DFT results

| crystal | space group | system | method | remark | result |
|---|---|---|---|---|---|
| monoclinic Al3 Ga1 N3 P1 | Cm, #8 | -3% biaxial strain parallel to (010) | PBEsol | - | strain energy 19.27 meV per atom; average in-plane stress (tensile positive) -8.121 GPa |
| hexagonal Cu1 Lu1 O2 | P63/mmc, #194 | -1% biaxial strain parallel to (10-10) | r2SCAN | - | strain energy 2.691 meV per atom; average in-plane stress (tensile positive) -3.012 GPa |
| MgLa2GeO6 | R-3 | +1% uniaxial strain along [11-20] | r2SCAN | doubtful: the cells may differ in a second way, such as a distortion that only some of them made, so their differences needn't come from the stated change | strain energy 0.815 meV per atom |
| monoclinic S4 Te1 Zr1 | P2/m, #10 | applied [100]–[010] shear of +5.4% | PET-OMat-S+D3(BJ) (machine-learned potential) | - | strain energy 1.984 meV per atom; shear stress τ 0.489 GPa |
| tetragonal Al2 Ga1 N3 | I-4m2, #119 | +0.8% axial strain in the [100] direction | r2SCAN | - | strain energy 0.653 meV per atom; applied uniaxial stress (σ > 0 for tension) 2.563 GPa |
| In4As2PSb | I-4 | +2% biaxial strain in the (001) plane | SG4 | - | strain energy 4.640 meV per atom; average in-plane stress (tensile positive) 1.290 GPa |
| trigonal La1 Mn1 O6 Sb1 | P312, #149 | -1% biaxial strain parallel to (10-10) | MACE-MPA-0 (machine-learned potential) | - | strain energy 1.777 meV per atom; average in-plane stress (tensile positive) -2.124 GPa |
| rhombohedral Al2 N7 Sc5 | R-3m, #166 | +1.5% biaxial strain parallel to (0001) | PET-OMAD-S (machine-learned potential) | - | strain energy 7.142 meV per atom; average in-plane stress (tensile positive) 7.128 GPa |
| monoclinic As1 Ga1 In3 P3 | Cm, #8 | under biaxial strain of +2.4% in the (001) plane, other dimensions fixed | LDA | - | strain energy 13.56 meV per atom; average in-plane stress (tensile positive) 3.522 GPa |
| In4Al2NSbAs4 | Pm | +0.5% uniaxial strain along [100] | r²SCAN+SOC | - | strain energy 0.152 meV per atom; applied uniaxial stress (σ > 0 for tension) 0.389 GPa |
| rhombohedral O3 Sn2 | R-3, #148 | +2.4% biaxial strain parallel to (0001) | LDA | doubtful: it relaxed to a cell whose proportions differ from the given one's by over 8% | strain energy 9.591 meV per atom; average in-plane stress (tensile positive) 3.942 GPa |
| layered perovskite Sr2TiO4 | - | +1.5% biaxial strain parallel to (110) | PBEsol | - | strain energy 4.700 meV per atom; average in-plane stress (tensile positive) 3.856 GPa |
| In2AlN3 | P3m1 | -1.5% uniaxial strain along [0001], other dimensions held | r2SCAN | - | strain energy 3.445 meV per atom; applied uniaxial stress (σ > 0 for tension) -5.028 GPa |
| zinc-blende CdS | - | +1% axial strain in the [001] direction | r2SCAN | - | strain energy 0.201 meV per atom; applied uniaxial stress (σ > 0 for tension) 0.274 GPa |
| monoclinic Ge1 Mg1 O3 | P21/m, #11 | +1.2% biaxial strain parallel to (001) | SevenNet-0+D3(BJ) (machine-learned potential) | - | strain energy 2.409 meV per atom; average in-plane stress (tensile positive) 2.646 GPa |
| monoclinic Ge5 Si3 | Pm, #6 | +1.2% biaxial strain parallel to (001) | r²SCAN+rVV10 | - | strain energy 3.798 meV per atom; average in-plane stress (tensile positive) 2.311 GPa |
| rock-salt BaTe | Fm-3m | -1.5% biaxial strain in the (001) plane | WC | - | strain energy 5.540 meV per atom; average in-plane stress (tensile positive) -1.448 GPa |
| L12 TiCo3 | Pm-3m, #221 | -1.5% biaxial strain parallel to (001) | MACE-MPA-0 (machine-learned potential) | - | strain energy 2.869 meV per atom; average in-plane stress (tensile positive) -2.820 GPa |
| orthorhombic Cd3 Mg2 S4 Se1 | Imm2, #44 | +0.75% biaxial strain parallel to (001) | r²SCAN-L | - | strain energy 0.356 meV per atom; average in-plane stress (tensile positive) 0.322 GPa |
| tetragonal Mg1 O4 Se1 | I-4, #82 | +1.5% biaxial strain parallel to (001) | MS0 | - | strain energy 0.166 meV per atom; average in-plane stress (tensile positive) 0.237 GPa |
| kesterite Cu2ZnSnSe4 | - | under biaxial strain of +2% in the (001) plane, other dimensions fixed | r2SCAN | - | strain energy 7.692 meV per atom; average in-plane stress (tensile positive) 2.529 GPa |
| tetragonal Cu1 Zn2 | P4/nmm, #129 | -1.2% biaxial strain parallel to (001) | r2SCAN | doubtful | strain energy 0.868 meV per atom |
| rhombohedral F6 Sc1 Tl1 | R-3, #148 | +3.6% axial strain in the [0001] direction | PBEsol | - | strain energy 1.925 meV per atom; applied uniaxial stress (σ > 0 for tension) 1.179 GPa |
| Sn2As2Te5 | P-3m1 | -2% biaxial strain in the (0001) plane | r²SCAN+rVV10 | - | strain energy 6.401 meV per atom; average in-plane stress (tensile positive) -1.759 GPa |